## amorphous InGaZnO4 (a-InGaZnO4), O atom (neighbours Ga at 1.91 Å (which has 4 O), Zn at 1.93 Å (4 O), Zn at 2.13 Å (4 O), In at 2.18 Å (3 O); 2.52 Å from the defect) at an O vacancy (charge 0; the missing O was bonded to 3 In and 1 Zn; nearest metals In at 1.3 Å, In at 2.1 Å, Zn at 2.2 Å, In at 2.9 Å and Ga at 3.0 Å)
LAK on r²SCAN geometries results
remark: such values missed their lab check; a learned potential made the glass
NQCC C_Q for ¹⁷O: 2.03 MHz
EFG tensor asymmetry: 0.67